Computed values

MnS2 (space group Fd-3m), no spin by r²SCAN+rVV10 (remark: doubtful: it includes the strain energy of another functional's geometry) -> energy relative to the ferromagnetic start 1687 meV per Mn atom